Computed values

| compound | space group | functional | calculated widest gap near the Fermi level [eV] | calculated gap between filled and empty levels [eV] |
|---|---|---|---|---|
| scandium silver tin selenide (ScAgSn2Se4) | P2/m | hybrid DFT (HSE06) | 0.691 | 0.691 |